Calculated properties

La3TaO7 (Cmmm) | PBE (remark: doubtful) | mean electron effective mass: 0.89 m_e
Bi2MnGeTe5 (P3m1, No. 156) | PBEsol (remark: doubtful) | mean electron effective mass: 0.21 m_e
Ga4TeSeS2, sheet, +1% biaxial strain in its plane | PBEsol+D3(BJ) | mean electron effective mass: 0.19 m_e
ScGaP2O8 (P-4, No. 81), +2% biaxial strain parallel to (001) | r2SCAN | mean electron effective mass: 0.67 m_e
PbMg5S3Se3 (Cm) | r2SCAN | mean electron effective mass: 0.97 m_e
Ba2TiPbO6 (Amm2, No. 38) | PBEsol | mean electron effective mass: 0.56 m_e
MgZnSiGeO6 (R3, No. 146) | RPBE | mean electron effective mass: 0.32 m_e
HfWO5 (I4mm) | PBEsol | mean electron effective mass: 0.43 m_e
Sn2SbTaO6 (Amm2, No. 38) | LDA+U | mean electron effective mass: 0.42 m_e
KO3Cl (Pnma), +2.25% shear strain between [001] and [100] | r2SCAN (remark: doubtful) | mean electron effective mass: 2.86 m_e
HgAlGaS4 (P2), +4.5% shear strain between [010] and [100] | PBEsol | mean electron effective mass: 0.21 m_e
thortveitite-type Y2Si2O7, +3% [001] uniaxial strain | r2SCAN | mean electron effective mass: 0.52 m_e
SiO2 (C2/c, No. 15), -1.5% [100] uniaxial strain | PBEsol | mean electron effective mass: 0.55 m_e; vs observed: SiO2 (amorphous): electron mass = 0.5 m_e (film, tunnelling effective mass, thermally grown thin oxide, Fowler-Nordheim tunnelling)
Li2Sr6SbAsO12 (R-3, No. 148), -0.8% biaxial strain parallel to (11-20) | r2SCAN+SOC | mean electron effective mass: 0.46 m_e
alpha-quartz GeO2 | TASK | mean electron effective mass: 0.48 m_e
Zn2SnGeO6 (R3, No. 146), -0.75% biaxial strain parallel to (10-10) | PBEsol | mean electron effective mass: 0.21 m_e
GaNbC2 (P63mc, No. 186) | PBEsol (remark: doubtful: the gap is so narrow that the bands may be inverted) | mean electron effective mass: 0.34 m_e
hexagonal CdTe | r2SCAN+D3(BJ) | mean electron effective mass: 0.10 m_e; vs observed: CdTe (zincblende, F-43m): electron mass = 0.1 m_e
Y2HfTiO7 (Cm, No. 8) | PBE (remark: doubtful) | mean electron effective mass: 5.16 m_e
AlBa2NbO6 (P4/mmm, No. 123) | PBEsol (remark: doubtful) | mean electron effective mass: 0.41 m_e
HfGe2SiO8 (Pm, No. 6), with the lattice vectors of HfSn2SiO8 | PBEsol | mean electron effective mass: 0.23 m_e
SrMgSe2 (R-3m) | PBEsol | mean electron effective mass: 0.40 m_e
Hf2SnGeO8 (P2, No. 3) | revTPSS | mean electron effective mass: 0.48 m_e
GaAl4Sb5 (Cm, No. 8) | LDA | mean electron effective mass: 0.06 m_e
SnSi4C5 (P3m1, No. 156), +4.5% [11-20] uniaxial strain | GFN1-xTB (tight binding) | mean electron effective mass: 0.74 m_e
MgSc2O4 (I4/mmm, No. 139), with the lattice vectors of MgY2O4 | PBEsol | mean electron effective mass: 0.85 m_e
jadeite (NaAlSi2O6), +1.5% biaxial strain parallel to (001) | PBE+D3(BJ) | mean electron effective mass: 0.44 m_e
InGaAlP3 (P3m1, No. 156), +1% biaxial strain parallel to (0001) | PBEsol | mean electron effective mass: 0.12 m_e
GaAlSe3 (Pmn21, No. 31) | PBEsol | mean electron effective mass: 0.18 m_e
CuInW2O8 (P2, No. 3) | PBEsol (remark: doubtful) | mean electron effective mass: 1.99 m_e
GaAl4P4As (R3m, No. 160), under an applied pressure of 8 GPa | r2SCAN+D4 | mean electron effective mass: 0.31 m_e
SnGeSi2O8 (Imm2, No. 44), +1% biaxial strain parallel to (010) | r2SCAN | mean electron effective mass: 0.31 m_e